Calculated properties

We ran PBE on the titanium niobium molybdenum carbide TiNb3Mo2C3 [P3m1, No. 156] and found that its formation energy per atom is -0.5 eV atom⁻¹.

When a neutral v_V center in zirconium vanadium silicide ZrVSi [P4/nmm, No. 129] (periodic cell with 24 atoms) is calculated with LDA, the density of states N(E) averaged over approximately E_F ± 0.4 eV is 0.701 states/eV per atom.

When Bi2Se [P-3m1] is calculated with PBEsol (remark: doubtful), the density of states N(E) averaged over approximately E_F ± 0.4 eV is 0.514 states/eV per atom.

We ran HSE06@PBE on a (010)-oriented surface of lithium calcium gallium arsenide LiCa4GaAs4 [Cm, No. 8] (t_film = 6.4 Å) and found that its calculated min. direct gap is 0.976 eV.

We ran LDA on a nanosheet of indium gallium selenide InGaSe2 [R3m, No. 160] (layer count 2) (remark: doubtful) and found that its E_vac − E_CBM is 5.1 eV.

We ran rev-vdW-DF2 on GeS2Sb2Te2 [R3m, No. 160] and found that its a-axis lattice constant is 4.069 Å, its c is 39.69 Å, its theoretical density is 5.563 g/cm³, its average nearest-neighbor distance ⟨d_NN⟩ is 2.811 Å and its average layer-to-layer distance is 13.23 Å.

When the gallium niobium nitride Ga3Nb3N8 [P-6, No. 174] is calculated with LDA, the cell volume per atom is 14 Å3/atom.

When the (10-11) surface of TiO2 [P6222] (7.8 Å film) is calculated with PBEsol+U, the E_vac − E_CBM is 4.2 eV. Measurements on TiO2 (phase not stated) find an electron affinity of 4 eV.

We ran PBE+D3(BJ) on a neutral V_Mo center (site 1 of 4) in Mo4SSe7 [P3m1, No. 156] (36 atoms per supercell, pure elements as reference) and found that its defect formation enthalpy ΔH_f is 5.7 eV.

We ran PBE on the titanium vanadium molybdenum oxide TiV2MoO10 [P4mm, No. 99] (remark: doubtful) and found that its c is 4.408 Å.

When a Sb_Mg center in magnesium telluride MgTe [F-43m, No. 216] (3.7% Sb-doped) is calculated with PBE, the a-axis lattice constant is 6.531 Å, the average distance from the dopant site to its 4 nearest neighbors is 3.061 Å and the lattice volume change on a per-atom basis is 1.084 %.

When the (100) surface of BaZnAsF [P4/nmm] (6.3 Å film) is calculated with PBE+D3(BJ) (remark: doubtful: it includes the strain energy of another functional's geometry), the E_surf is 0.8 J m⁻².

When Na2TaNbO6 [R3] is calculated with MACE-MPA-0 (machine-learned potential), the formation energy per atom is -2.7 eV atom⁻¹.

We ran PBEsol on a (110)-oriented surface of CNTiZr [P4/mmm, No. 123] (t_film = 9.0 Å) and found that its vacuum work function is 3.2 eV.

We ran r2SCAN+D3(BJ) on a (100)-oriented surface of BiIO2Sr [Cmcm, No. 63] (t_film = 8.8 Å) and found that its calculated E_gap is 1.4 eV.

When the cobalt bismuth tin oxide CoBi2SnO6 [R3, No. 146] is calculated with PBEsol, the a-axis lattice constant is 5.696 Å and the c is 13.95 Å.

We ran PET-MAD-S 1.6 (machine-learned potential) on GeN8Si3Zn4 [P1, No. 1] and found that its Hill shear modulus is 90.21 GPa, its isotropic Young's modulus in the Voigt–Reuss–Hill (VRH) scheme is 231.6 GPa, its max. Γ phonon freq. (computed cell) is 894.1 cm^-1, its E_mix (ref. ZnGeN2 and ZnSiN2, both P21/c) is 3.391 meV per atom, its Poisson's ratio from the Hill-averaged bulk and shear moduli is 0.284 and its v_L (polycrystal) is 7.758 km/s.

We ran PET-OMat-S (machine-learned potential) on Ti2WVO8 [Cm] and found that its Hill shear modulus is 42.87 GPa, its isotropic Young's modulus in the Voigt–Reuss–Hill (VRH) scheme is 118.0 GPa and its max. Γ phonon freq. (computed cell) is 887.0 cm^-1.

When a neutral V_Ti center in Fe-Ti compound FeTi [Pm-3m, No. 221] (periodic cell with 32 atoms) is calculated with PBEsol, the density of states N(E) averaged over approximately E_F ± 0.4 eV is 0.508 states/eV per atom.

When a (11-20)-oriented surface of hafnium niobium vanadium carbide HfNb2VC4 [R3m, No. 160] (t_film = 6.3 Å) is calculated with r²SCAN, the vacuum work function is 3.8 eV.

When the Li-Al compound Li5Al4 [C2/m, No. 12] is calculated with r2SCAN+rVV10, the density of states N(E) averaged over approximately E_F ± 0.4 eV is 0.145 states/eV per atom.

We ran PBE on a (110)-oriented surface of Ti-Cd compound Ti2Cd [I4/mmm, No. 139] (t_film = 10.1 Å) and found that its vacuum work function is 3.9 eV.

We ran LDA on the zirconium copper palladium silicide Zr3Cu3PdSi2 [P-62m, No. 189] and found that its density of states N(E) averaged over approximately E_F ± 0.4 eV is 0.501 states/eV per atom.

When a nanosheet of niobium tungsten sulfide NbWS4 [Cm, No. 8] (1-layer) is calculated with PBE, the vacuum work function is 5.9 eV.